Computed values

When the gas-phase reaction MoI4 → MoI3 + I is calculated with PBE0-D3(BJ), the Mo-I distance to the leaving ligand in the reactant is 2.567 Å, the total Wiberg-Mayer bond order to the leaving ligand is 1.09, the relaxed force constant of the bond that breaks is 193 N/m, the Bader charge on the leaving ligand in the reactant is -0.31 e and the electronic dissociation energy to unrelaxed fragments is 270 kJ/mol.